Simulation summary

| crystal | case | functional | remark | result |
|---|---|---|---|---|
| free-standing HfO2 slab (parent phase: polar orthorhombic Pca21, orientation: (101), cation layers: 8) | polar axis: c, cell area: 36 Å², positive face: N replaces O, negative face: H⁺ added, 1 of each per cell | r²SCAN+rVV10 | not checked against measurements | spacing between cation layers 7 and 8 (counted from the polarization's positive face) 1.615 Å |
| a free-standing (011) film of 8 cation layers cut from polar orthorhombic (Pca21) ZrO2 | polar axis c, with 4 H2O taken up on each face and 1 × (H⁺ taken off on the positive face and H⁺ added on the negative face) per 38 Å² cell | r²SCAN+rVV10 | not checked against measurements | spacing between cation layers 7 and 8 (counted from the polarization's positive face) 1.723 Å |
| antipolar o-Hf0.5Zr0.5O2 (210) film (Pbca, freestanding, 12 cation layers thick) | indices based on a 10.0 × 5.2 × 5.1 Å unit cell, layered Hf/Zr ordering, bare surfaces | r²SCAN+rVV10 | not checked against measurements | spacing between cation layers 7 and 8 (counted from the face with the higher vacuum level) 1.546 Å; spacing between cation layers 8 and 9 (counted from the face with the higher vacuum level) 2.093 Å; spacing between cation layers 9 and 10 (counted from the face with the higher vacuum level) 1.488 Å; spacing between cation layers 10 and 11 (counted from the face with the higher vacuum level) 2.228 Å; spacing between cation layers 11 and 12 (counted from the face with the higher vacuum level) 1.286 Å |